At the ωB97M-V//ωB97X-D3(BJ) level, gaseous MoOCp(CO)(NO) shows a 2S+1 (ground state) of 1.
At the ωB97M-V//ωB97X-D3(BJ) level, gaseous Pt(OH)(dmap)⁺ (cation of: (1-dimethylamino-2-propoxo)(hydroxo)platinum) shows a lowest-energy spin multiplicity of 2.